A Ga monovacancy paired with a H interstitial (V(Ga)–H(i)) in GaAs (charge 0, spin 1, about Cs symmetry, nucleus: As with 4 Ga at 2.45 to 2.47 Å, 4.06 Å from the atom with the most spin, mean of 2 alike) was studied in PBEsol on HSE06 geometries (remark: the ground state is unsure; not a gapped ground state in this method; the isotropic part lacks core polarization; in a test radical the isotropic part was over 25% off the all-electron value), where its Fermi contact hyperfine constant of ⁷⁵As equals 7.07 MHz and its ⁷⁵As anisotropic hyperfine constant b (A∥ = a + 2b) equals 8.19 MHz.